BaCuZn4 (C2/m, monoclinic) was studied in r2SCAN, where its mean Bader charge on barium atoms equals 1.21 e, its mean Bader charge on copper atoms equals -0.44 e and its mean Bader charge on zinc atoms equals -0.19 e.

Within r2SCAN, Ag2Nb4O19Se4 (P-1, triclinic) is found to have a m_e* (12° from [001]) of 0.74 m0, a conduction-band effective mass at 25° from [11−1] of 1.8 m0 and a m_e* at 14° from the (100) plane normal of 4.2 m0.

BiIn9Mg2 (P4/mmm, tetragonal) was studied in r2SCAN, where its minimum In–Bi interatomic distance equals 3.21 Å, its nearest-neighbour spacing d(In–In) equals 3.21 Å and its minimum Mg–In interatomic distance equals 3.21 Å.

Within r2SCAN+rVV10, Br2Mg (R-3m, rhombohedral) is found to have a minimum Mg–Br interatomic distance of 2.67 Å.

sulvanite Cu3NbSe4 was studied in r2SCAN with spin–orbit coupling, where its valence-band spin-orbit splitting Δ_SO equals 0.052 eV, its energy separation of the spin-split valence bands equals 0.00 meV, its conduction-band spin splitting Δ_c equals 1 meV and its conduction-band spin-splitting coefficient α equals 0.06 eV Å.

Within r2SCAN, In4O12Sn3 (P1, triclinic) is found to have a G of 68.4 GPa, a tensile modulus of 183 GPa, a Poisson ratio (ν) of 0.33, a ρ_calc of 7.24 g cm⁻³, a bulk modulus of 183 GPa and a universal elastic anisotropy index of 0.71. As measured, In4O12Sn3 (rhombohedral, R-3) has a density of 7.303 g/cm³ (calculated X-ray density, X-ray diffraction).

Within HSE06, SrCo2O4 (Pmmn) is found to have a theoretical energy gap of 4.02 eV.

Within r2SCAN, SrAu6Ga2 (C2/m) is found to have a color coordinate L* of 85, a colour parameter a* of 0.00, a b* (CIELAB color) of 7 and a C*_ab of 7.

LuTl3 (Pm-3m, cubic) was studied in r2SCAN, where its volume-normalised absorption cross-section of a small spherical particle in water over 400–700 nm equals 15 μm²/μm³ and its volume-normalised absorption cross-section of a small spherical particle in water over 700–1350 nm equals 2.3 μm²/μm³.

Cl3Cs2IPb (I4mm, tetragonal) was studied in r2SCAN shifted to the HSE06 gap with spin–orbit coupling, where its theoretical absorption onset relative to the band gap equals 0.00 eV, its threshold energy for direct absorption of 10 per micrometer equals 3.64 eV, its direct absorption coefficient at 589 nm equals 0.00 per μm and its η_max of an ideal 0.5 μm thick solar cell (direct transitions only) equals 15.1 %.

GdHgKS3 (Cmcm, orthorhombic) was studied in r2SCAN+rVV10, where its volume equals 25.7 Å^3/atom.

Within r2SCAN, GaSi2Y2 (P4/mbm, tetragonal) is found to have a g(E_F) of 0.34 per eV per atom.

Sr2Mg3Au2 (C2/m) was studied in r2SCAN, where its imaginary part of the dielectric constant due to interband transitions at 3 eV equals 4.6 and its imaginary part of the dielectric constant due to interband transitions at 5 eV equals 3.3.

In2Mg3Sn3 (Immm, orthorhombic) was studied in r2SCAN, where its formation energy per atom equals -0.05 eV per atom.

Au2ZrGa (Fm-3m) was studied in r2SCAN, where its minimum Au–Ga interatomic distance equals 2.87 Å and its minimum Au–Zr interatomic distance equals 2.87 Å.

CaGaIrSn (Amm2, orthorhombic) was studied in r2SCAN, where its Ir 5d electron count per atom (filled states) equals 8.3, its band center ε_5d − E_F of occupied Ir states equals -2.60 eV, its Ga 4s electron count per atom (filled states) equals 1.3, its band center ε_4s − E_F of occupied Ga states equals -6.46 eV, its Ga 4p electron count per atom (filled states) equals 2.3 and its band center ε_4p − E_F of occupied Ga states equals -3.09 eV.

As3S4Sc8Se (R-3m, rhombohedral) was studied in r2SCAN, where its volume equals 19.1 Å^3/atom.

Ti5MnRu6 (Immm) was studied in r2SCAN, where its theoretical energy gap equals 0.00 eV.

Within r2SCAN+rVV10, NbSbSe4 (C2/m) is found to have a single-crystal elastic constant C44 of 43.9 GPa, a single-crystal elastic constant C55 of 28.5 GPa, a single-crystal elastic constant C66 of 15.7 GPa, a single-crystal elastic constant C15 of -12.7 GPa, a single-crystal elastic constant C25 of -1.9 GPa and a single-crystal elastic constant C35 of -29.1 GPa.

Ga2MoTi5 (P-4m2, tetragonal) was studied in r2SCAN, where its width of the hyperbolic region equals 0.00 eV and its mean imaginary part of the interband dielectric function from 800 to 2500 nm equals 47.

Within r2SCAN+rVV10, Na2PaSb2Se6 (C2/m, monoclinic) is found to have an energy above the convex hull of 45 meV atom⁻¹, an atomisation energy per atom of 3.78 eV per atom, a ρ_calc of 5.39 g cm⁻³ and an E_form (SOC) of -0.958 eV per atom.

Within r2SCAN, CaPtGa3 (Cmcm) is found to have a DOS(E_F) (with SOC) of 0.24 per eV per atom.

Within r2SCAN+U+rVV10, Cl8CsFe2Pu (C2, monoclinic) is found to have an energy separation to the next valence band of the same spin of 0.11 eV and an energy separation between the spin-up and spin-down valence-band maxima of 1.38 eV.

Within r2SCAN+rVV10, C11H9N5O (P21, monoclinic) is found to have a theoretical energy gap of 3.13 eV.

Within r2SCAN, Ge2Rh2U (I4/mmm, tetragonal) is found to have a ρ_calc of 11.1 g cm⁻³.

F8K2LaTl (P2/m, monoclinic) was studied in r2SCAN, where its mean Bader charge on potassium atoms equals 0.90 e, its mean Bader charge on thallium atoms equals 1.96 e, its mean Bader charge on lanthanum atoms equals 2.37 e and its mean Bader charge on fluorine atoms equals -0.77 e.

Within r2SCAN, OSe2SrV (C2/m, monoclinic) is found to have a worst-axis resistivity scaling figure of merit ρ_0 × λ of 154 ×10⁻¹⁶ Ω m² and a current spin polarization of 23 %.

Au4Ca2Zn3 (Cmce, orthorhombic) was studied in r2SCAN, where its Au 5d electron count per atom (filled states) equals 9.8, its band center ε_5d − E_F of occupied Au states equals -4.89 eV, its Zn 3d electron count per atom (filled states) equals 10 and its band center ε_3d − E_F of occupied Zn states equals -7.60 eV.

Within r2SCAN, SrPt2GaGe (P4/nmm) is found to have a B_0 of 107 GPa.

Within r2SCAN+rVV10, Cl6KNa2Sb (R3, rhombohedral) is found to have a Sb quadrupolar coupling constant C_Q (absolute value) of 36.0 MHz and a highest Sb NQR frequency of 10.8 MHz.

Mn5O12Ti (C2/m, monoclinic) was studied in r2SCAN+U+rVV10, where its average electron effective mass equals 1.50 m0.

Within r2SCAN+rVV10, AuSb5 (C2/m, monoclinic) is found to have an Au 5d projected DOS at the Fermi level (states/eV per Au atom) of 0.11, a Sb 5s projected DOS at the Fermi level (states/eV per Sb atom) of 0.051 and a Sb 5p projected DOS at the Fermi level (states/eV per Sb atom) of 0.39.